PBEsol on HSE06 geometries gives a Si vacancy (charge +1; spin moment 1 μB; 1.0 Å into the Si from the interface; nearest its centre are O at 1.6 Å, O at 1.7 Å and Si at 1.8 Å) in a stack of SiO2 on (110)-oriented Si (remark: atoms' shifts narrowly missed their lab check; one small model of the interface; atoms move off their sites) an initial-state Si 2p BE with the defect minus that without it, for one atom 3.9 Å from the defect center of 0.24 eV, an initial-state Si 2p BE with the defect minus that without it, for one atom 4.0 Å from the defect center of 0.12 eV, an initial-state ΔBE(O 1s) due to the defect (single atom, lower ΔBE of 2 site types 4.1 Å from defect center) of 0.24 eV and an initial-state O 1s core-electron binding energy shift (ΔCEBE) induced by the defect on one atom lying 4.1 Å from its centre, the higher in value of 2 classes at that radius of 0.30 eV.